First-principles data

According to r2SCAN, hexagonal Y3Mg3CuAgAl (#174) has a main component V_zz of the EFG tensor at Cu of 0.57 ×10²¹ V/m², a (V_xx − V_yy)/V_zz at the Cu site of 0.00, an abs(C_Q) for Cu of 3.02 MHz, a highest Cu NQR frequency of 1.51 MHz, a main component V_zz of the EFG tensor at Ag of 3.98 ×10²¹ V/m² and a (V_xx − V_yy)/V_zz at the Ag site of 0.00. At the r2SCAN+U level, trigonal La3Co2ScO9 (#164) shows a valence-band separation E_v1 − E_v2 of 0.00 eV. According to r2SCAN+U, tetragonal BaCeO2Cl (#99) has an E_above_hull of 71 meV/atom and a D_calc of 4.55 g/cm³. According to r2SCAN+U, rhombohedral lanthanum titanium trioxide (LaTiO3) (#167) has a maximum integrated spin magnetization within an atomic sphere of 0.64 μB, an average spin splitting in the highest 1 eV of occupied states of 0.003 eV and a mean spin splitting ⟨ΔE_s⟩ of the empty bands (lowest 1 eV) of 0.018 eV. In experiments on LaTiO3 (orthorhombic, Pnma), the ordered moment is 0.45 μB (for Ti, 10 K).